Task: estimate the HSE result for a vacancy of Zn in wurtzite ZnO (space group P63mc) (charge +1, spin 3/2, about C3v symmetry, nucleus: Zn with 4 O at 1.96 to 1.98 Å, 4.84 Å from the atom with the most spin, mean of 6 alike) (remark: the isotropic part lacks core polarization).
Answer: ⁶⁷Zn isotropic hyperfine interaction A_iso -0.53 MHz and Zn-67 anisotropic HFCC A_dip (A∥ = A_iso + 2A_dip) 0.09 MHz

Task: estimate the r2SCAN on HSE06 geometries result for the Zn(Ga)-H(i) associate in ZnGaInO4 (space group #10) (Ga and Zn ordered in rows, charge +1, spin 1/2, about C1 symmetry, nucleus: Zn with 5 O at 1.93 to 2.17 Å, part of the defect, 2.06 Å from the atom with the most spin) (remark: the isotropic part lacks core polarization).
Answer: ⁶⁷Zn isotropic hyperfine interaction A_iso -12.6 MHz and Zn-67 anisotropic HFCC A_dip (A∥ = A_iso + 2A_dip) -1.09 MHz